Calculated properties

silver(I) metaphosphate in No. 19; HSE; calculated band gap: 3.9 eV